{"compound": "Ag2Cu2TiTe4", "space_group": "I-42m, tetragonal", "system": "ε_biax = -0.75% in the (001) plane", "method": "PET-MAD-S 1.6 (machine-learned potential)", "remark": "without LO-TO splitting", "highest zone-center phonon frequency [cm-1]": 268}
{"compound": "Cu2SiO4", "space_group": "I-42d, tetragonal", "system": "ε_biax = +1.6% in the (001) plane", "method": "DFT (r2SCAN)", "density of states within about 0.4 eV of the Fermi level [states/eV per atom]": 0.422, "spin polarisation near the Fermi level [%]": -75.62, "largest spin moment on one atom [μB]": 0.710, "energy relative to the unstrained cell [meV/atom]": 0.839}
{"compound": "CoNiCuAl2", "space_group": "P3m1, trigonal", "method": "LAK", "density of states within about 0.2 eV of the Fermi level [states/eV per atom]": 0.548}
{"compound": "Ca2TiSnO6", "space_group": "Fm-3m", "method": "DFT (PBEsol)", "mean electronic relative permittivity": 4.944, "long-wavelength refractive index (mean over directions)": 2.224, "birefringence (extraordinary less ordinary index)": 0.000}
{"compound": "CaAuGe", "space_group": "P63/mmc", "method": "hybrid DFT (HSE06)", "calculated band gap [eV]": 0.00}
{"compound": "RhIn2", "space_group": "I4/mcm, tetragonal", "method": "MACE-MPA-0 (machine-learned potential)", "bulk modulus [GPa]": 72}
{"compound": "CaPb2WO6", "space_group": "C2/m", "method": "DFT (r2SCAN)", "calculated smallest direct gap [eV]": 2.744}
{"compound": "Cd2YSbO6", "space_group": "R3", "method": "MACE-MPA-0 (machine-learned potential)", "shear modulus (Hill average) [GPa]": 59.00, "Young's modulus (Hill average) [GPa]": 155.1, "elastic constant C11 [GPa]": 247.7, "elastic constant C12 [GPa]": 121.7, "elastic constant C13 [GPa]": 96.85, "elastic constant C33 [GPa]": 165.6}